TiNbWAl5 (#123) by PET-MAD-S 1.6 (machine-learned potential) -> G_H 51.13 GPa, Young's modulus (Voigt–Reuss–Hill average) 135.3 GPa, elastic tensor component C11 152.6 GPa, elastic tensor component C12 133.8 GPa, elastic tensor component C13 96.16 GPa, elastic tensor component C33 191.7 GPa